1T-VS2 [No. 164]; SCAN+rVV10; theoretical band gap 0.0 eV
Al1 As1 In5 P5 [No. 156], fixed In5AlP5Sb cell; GW (G₀W₀@r2SCAN); theoretical band gap 0.9 eV
La2 Li1 Mg1 Ru2 Si4 [No. 21], biaxially strained by +3% in the (001) plane; r2SCAN+SOC; theoretical band gap 0.0 eV
Ac2 Bi1 K2 Li4 Sb3 [No. 8], fixed Rb2Li4Ac2BiSb3 cell; DFT-HSE06; theoretical band gap 1.1 eV
Ag1 Cl1 H2 O1 [No. 51], biaxially strained by -1% in the (001) plane; DFT-HSE06; theoretical band gap 2.9 eV
Fe1 Ni3 [No. 59], biaxially strained by -1% in the (001) plane; GAM; theoretical band gap 0.0 eV
Co1 Ga4 Ir1 Sc2 [No. 38], biaxially strained by -2% in the (001) plane; DFT-PBEsol; theoretical band gap 0.0 eV
Ba1 Co1 Rh1 Sn2 [No. 129]; DFT-r2SCAN; theoretical band gap 0.0 eV
Au3 Ni4 [No. 12], ferromagnetic; LDA (VWN); theoretical band gap 0.0 eV
InB4P2As3 [Imm2]; OFR2; theoretical band gap 0.0 eV
Bi1 La1 Li2 S4 [No. 10]; DFT-r2SCAN; theoretical band gap 2.1 eV
Pb2SnZn2Se5 [I4mm]; HSE12s; theoretical band gap 0.5 eV